Computed values

Crystal; Space group; Functional; Volume per atom [Å³ per atom]
trigonal HgGeTe; No. 156; r²SCAN+rVV10; 27.0
Ag2ZnGeSe4; I-4; r²SCAN+rVV10; 24.4